According to r2SCAN, MgHfZrCu [P4mm] has a main component Vzz of the EFG tensor at Mg of -0.82 ×10²¹ V/m², a η of the EFG at Mg of 0.00, a modulus of the magnesium nuclear quadrupole coupling e²Qq/h of 3.94 MHz, a highest Mg NQR frequency of 1.18 MHz, a main component Vzz of the EFG tensor at Hf of -1.35 ×10²¹ V/m² and a η of the EFG at Hf of 0.00. According to r2SCAN, Mg2FeRh4Sn [P4/mmm] has a main component Vzz of the EFG tensor at Fe of 0.24 ×10²¹ V/m², a η of the EFG at Fe of 0.00, a main component Vzz of the EFG tensor at Rh of 0.92 ×10²¹ V/m², a η of the EFG at Rh of 0.86, a main component Vzz of the EFG tensor at Sn of 0.92 ×10²¹ V/m² and a η of the EFG at Sn of 0.00.